When an As-for-O substitution (As_{O}) in ordered Hf0.5Zr0.5O2 (P-1, triclinic) (at the 2i position of the ordered alloy, a site surrounded by 1 Hf, 2 Zr and 1 O atoms at 2.20 Å on average, with chemical potentials set to their elemental values) is calculated with HSE06 (remark: an unsure finite-size correction; not checked against measurements), the formation energy in the +7 charge state with the Fermi level at the valence band maximum is -6.76 eV.
When Mg on Ti's site next to a vacancy of O in rutile TiO2 (P42/mnm) (charge +1, spin 1/2, about C1 symmetry, nucleus: O with 2 Ti at 1.99 to 2.24 Å and 1 Mg at 2.00 Å, with the most spin) is calculated with DD-PBE0 on HSE06 geometries (remark: this charge is never the stable one), the isotropic hyperfine parameter a for ¹⁷O is -40.2 MHz, the ¹⁷O anisotropic hfi parameter (A∥ − a)/2 is -120 MHz, the electric quadrupole interaction constant eQV_zz/h of O-17 is -12.5 MHz and the N↑ − N↓ in the atom's Voronoi cell is 0.797 electrons.
We ran r2SCAN on the I interstitial (I_{i}) in rhodium silicide (Pnma, orthorhombic) (competing low-energy geometry, I_Si plus the kicked-out Si in an off-lattice position, I coordination: 6 Rh + 3 Si, d(I–nearest ideal Si site) = 0.10 Å) and found that its smallest ħω of the three localized I modes in a rigid host lattice is 19 meV, its ħω_2 of I in the frozen host (ω1 ≤ ω2 ≤ ω3) is 23 meV and its highest I vibrational frequency ħω in the rigid-lattice approximation is 24 meV.
When an O vacancy near the interface of GeO2 on Ge(001) (1.9 Å into the amorphous GeO2 from interface 1, total charge 0, reaction: Ge-Ge + H2O → Ge-OH + H-Ge) is calculated with r2SCAN+rVV10 + transition-state theory with a kT/h prefactor (remark: one path at one site in one model; may include a change elsewhere in the stack; not checked against measurements), the log10 kf (kf in s⁻¹, ZPE-corrected) at 125 °C is -7.0 and the log10 kf (kf in s⁻¹, ZPE-corrected) at 400 °C is 1.4.
When the band of the bend of OH bonded to Si (mixed with the Si-O stretch of OH bonded to Si; motion of the slab's own bonds; 3 modes per cell) at the reacting site after the step O-SiMe3* + HfCl4 → O-HfCl3* + SiMe3Cl (earlier: SiMe3(NMe2) binds at O-H and loses NMe2 as HNMe2) on α-cristobalite SiO2(101) with 4.9 single silanols per nm² (1.6 nm² cell) is calculated with r2SCAN+rVV10 (remark: not checked against measurements; the product may have lower forms; less sure, as it couples to atoms that were held), the integrated IR absorption intensity per cell, polarised along the surface normal is 170 km/mol.
When NbCl5 adsorbed on Cl-precovered (7.8 nm⁻²) Si-terminated NbSi2(10-12) (slab cell with a surface area of 1.53 nm²) is calculated with optB88-vdW//rev-vdW-DF2 (remark: the same calculation in rev-vdW-DF2 missed its lab check on clean surfaces; the surface itself rearranges; it may split as it lands; the layer has a lower arrangement that the search missed; the clean surface was searched harder than the layer; it binds differently on the clean surface), the shift in adsorption energy vs. the clean surface (positive if weaker) is 1.82 eV.
We ran PBEsol on the A-B-A-B sequence of close-packed steps on the (0001)-oriented surface of cobalt (P63/mmc, hexagonal) (vicinal (01-14) (terrace width 4.2 Å), single-layer steps of two alternating kinds, no reconstruction, Co site with CN 10 (cutoff 2.92 Å)) and found that its z − z_bulk (z along the outward normal of the vicinal surface) is 0.05 Å, its average relative bond-length change Δd/d_bulk is -0.3 %, its mean energy of the filled d states (EF set to zero) is -2.10 eV and its atomic magnetic moment is 1.67 μ_B.
We ran HSE06 on the Zn–Mn complex (Zn_{Ga}–Mn_{Ga}) in alpha-gallium nitride (charge 0, spin 3/2, about Cs symmetry, nucleus: Ga with 4 N at 1.94 to 1.95 Å, 3.22 Å from the atom with the most spin, mean of 2 alike) (remark: the isotropic part lacks core polarization) and found that its ⁶⁹Ga isotropic hyperfine coupling is 18.6 MHz and its ⁶⁹Ga anisotropic hyperfine parameter b (A∥ = a + 2b) is 1.58 MHz.
When the reaction O-H* + Ti(NMe2)4 → O-Ti(NMe2)3* + HNMe2 (first ligand exchange) on 4H-SiC(0001) with 1 ML OH (one per top Si atom) (in-plane supercell area 0.98 nm²) is calculated with HSE06-D3(BJ)//r2SCAN+rVV10 (remark: r2SCAN+rVV10 missed its lab check on barriers; includes a rearrangement after desorption; on the hexagonally stacked one of this polytype's two terraces), the energetic span of the reaction path, desorption included (largest rise from any state to a later one) is 0.23 eV.
We ran HSE06 on r2SCAN geometries on an O atom (bonded to 2 In and 1 Ga; 3.40 Å from the defect) at interstitial H (charge +1; as a hydroxyl; nearest metals Ga at 2.5 Å, Zn at 2.6 Å, Zn at 2.8 Å, In at 2.9 Å and In at 2.9 Å) in amorphous multicomponent oxide with In, Ga and Zn cations in a mole ratio of 2:3:1 (remark: such values missed their lab check; a learned potential made the glass) and found that its electric quadrupole coupling constant C_Q of the O-17 nucleus is 5.88 MHz.
We ran r2SCAN ΔSCF on HSE06 geometries on an O atom (bonded to 1 Zn at 1.95 Å and 2 In at 2.01 to 2.06 Å; 5.6 Å from the defect's centre; 4.5 Å into the amorphous InGaZnO4 from the other interface) at an O vacancy (charge 0; 6.3 Å into the amorphous InGaZnO4 from the interface) in a stack of amorphous HfO2 on amorphous InGaZnO4 (remark: atoms' shifts narrowly missed their lab check; one small model of the interface; includes a wider rearrangement of the stack) and found that its O 1s BE shift (reference: mean peak position inside the amorphous InGaZnO4, defect absent) is -0.82 eV.
We ran vdW-DF2 on the CpHf(NMe2)3 + clean Pd(111) adsorption system (molecularly adsorbed at 0.95 per nm²) and found that its shortest bond length between an N atom of the adsorbate and an Pd atom of the surface is 2.34 Å.
When the Cu interstitial (Cu_{i}) in hafnium silicate (I41/amd, tetragonal) is calculated with HSE06 (remark: a lower state may be missing; the carriers may be the host's own; a further charge may be stable; this method missed its lab check), the most positive thermodynamically stable charge state is 2 e and the minimum stable charge state is -1 e.
We ran r2SCAN with half a core hole on an O atom (neighbours Zn at 1.95 Å (which has 4 O), Zn at 1.96 Å (4 O), Zn at 2.01 Å (4 O), Zn at 2.07 Å (4 O)) in amorphous Ga-Zn oxide (Ga:Zn = 1:5) (defect-free, quenched sample 6, 1 eV broadening, energy scale calibrated to ZnO's measured peak) (remark: not checked against measurements; a learned potential made the glass) and found that its O K-edge XAS peak cross-section (1st of 2 peaks) is 1.06 Mb and its X-ray absorption cross-section σ at the 2nd of 2 O K-edge peaks is 0.96 Mb.
When the vacancy–Ga complex (V_{N}–Ga_{Al}) in wurtzite aluminum nitride (P63mc, hexagonal) (charge 0, spin 1/2, about C1 symmetry, nucleus: Al with 3 N at 1.89 to 1.91 Å, 2.96 Å from the atom with the most spin) is calculated with r2SCAN on HSE06 geometries (remark: rough, as it's sensitive to the k-mesh; the isotropic part lacks core polarization), the isotropic ²⁷Al HFCC is -28.0 MHz and the axial part b of the aluminum-27 hyperfine interaction (A∥ = A_iso + 2b) is 3.68 MHz.
We ran DD-PBE0 on HSE06 geometries on the Sr–Sn complex (Sr_{Hf}–Sn_{Hf}) in monoclinic hafnium oxide (P21/c, monoclinic) (charge -1, spin 1/2, about C1 symmetry, nucleus: Sn with 6 O at 1.99 to 2.14 Å, part of the defect, 2.78 Å from the atom with the most spin) (remark: this charge is never the stable one; the isotropic part lacks core polarization) and found that its ¹¹⁹Sn isotropic hyperfine parameter is 108 MHz and its anisotropic ¹¹⁹Sn hyperfine coupling constant b (A∥ = a + 2b) is 4.54 MHz.
We ran r2SCAN+rVV10 on a surface Cu atom (bonded to 9 Cu, and to B of the adsorbate; level with the adsorbate-free surface's top heavy atom; one of 2 alike) beside the adsorbed product of the step BH3 → BH2* + H* on uncovered (111) face of copper (coverage = 1.14/nm2) (remark: the product may have lower forms) and found that its length of the shortest copper–copper bond is 2.51 Å, its length of the longest copper–copper bond is 2.56 Å and its interatomic distance of the Cu-B bond (substrate to adsorbate) is 2.12 Å.
We ran r2SCAN + Landauer transport on Ti substituting for Al at the Σ9 (221)[1-10] symmetric tilt grain boundary in CsCl-type RuAl (3.75 solute atoms per nm²) (remark: this method missed its lab check on pure metals' clean boundaries; the solute hardly binds there; the solute's site lies off the boundary plane; may not be converged) and found that its increase in resistance-area product over the clean boundary is 0.174 fΩ m², its area-normalized resistance is 1.02 fΩ m², its average electron reflection coefficient is 58.5 % and its G/A (Landauer) is 0.5714 ×10¹⁵ S/m².
We ran r2SCAN on cleavage through a sheet of Pb on Ru sites in the (0001) plane of Ru (P63/mmc) (3.95 Pb per nm² or 1 per 4 primitive cells of the plane, neutral cell, cut between atomic planes 2.13 Å apart) (remark: r2SCAN probably overstates the clean faces' magnetism) and found that its rigid-body separation energy E_sep at a crack opening of 2.2 Å is 3.924 J/m² and its energy per unit area to pull the two halves far apart without relaxation is 4.286 J/m².
When an O atom (bonded to 1 Ga and 2 Zn; to 1 In, 1 Ga and 2 Zn without the defect; 1.90 Å from the defect) at an O vacancy with one H 3.9 Å away (charge -1; as H on metal; the missing O was bonded to 2 Ga and 1 Zn; the metals nearest to the vacant site are Zn at 1.2 Å, Ga at 1.8 Å, Ga at 2.2 Å, Zn at 3.1 Å and Zn at 3.6 Å) in amorphous multicomponent oxide with In, Ga and Zn cations in a mole ratio of 1:3:2 is calculated with r2SCAN (remark: not checked against measurements; a learned potential made the glass; metals trap two of the electrons, and in HSE06 such forms are almost never as stable as charge +1; includes a lasting rearrangement of the glass; without the cell's charged background, about 0.2 eV higher per unit of positive charge; with the core hole its sign may differ), the ΔEB(O 1s, initial state) with respect to the pristine-film O average is -0.23 eV and the initial-state O 1s core-level shift (CLS) from the same atom's binding energy in the pristine structure is 0.01 eV.
When an isolated [110] nanowire with a diameter of 0.45 nm, made of OsAl intermetallic (Pm-3m, cubic) (5 atoms/cell, cell formula Al3Os2, 300 K, I ∥ wire axis) is calculated with r2SCAN (remark: not checked against measurements; partly reconstructed from the ideal cut; magnetic here, unlike the bulk, perhaps spuriously), the conductance in the ballistic limit (Fermi energy shifted by -0.2 eV) is 1.98 G₀, the conductance in the ballistic limit (Fermi energy shifted by -0.1 eV) is 1.06 G₀, the conductance in the ballistic limit (Fermi energy shifted by +0.1 eV) is 1.10 G₀ and the conductance in the ballistic limit (Fermi energy shifted by +0.2 eV) is 2.10 G₀.
We ran RPBE at r2SCAN's lattice on the C–Sn complex (C_{i}–Sn_{C}) in cubic diamond (carbon) (charge -1, Cs symmetry, local vibrational mode: the 3rd highest of 5 found about its light atoms, mostly of atoms other than the defect's C) (remark: the defect has a further local mode, which wasn't calculated) and found that its harm. freq. is 1497 cm-1.
When a Cr-for-Si substitution (Cr_{Si}) in beta-silicon nitride (charge-neutral, N↑ − N↓ = 2) is calculated with PBEsol (partly with r2SCAN force constants) + T-matrix (remark: not checked against measurements; leaves out scattering by the defect's spin or reorientation; this method makes the pure crystal's conductivity far too high), the lowest resonant phonon-scattering frequency, sharp or broad, from the scattering phase shifts is 5.0 THz.
When a C atom (in C11H10Co2O5; bonded to O and Co; one of 3 alike) of the adsorbed product of the step CCTBA → CO* + C11H10Co2O5* (CCTBA dissociates at its Co-C bond) on bare Ir(111) (coverage 0.98 per nm²) is calculated with PBEsol ΔSCF on r2SCAN+rVV10 geometries (remark: not checked against measurements; the product may have lower forms; a charge-transfer final state, so the main line may lie higher), the core-level C 1s binding-energy shift (relative to C bonded to O and Co in gaseous CCTBA, a mean over 6 such atoms, after adding the adsorbate-free surface's work function) is -1.37 eV.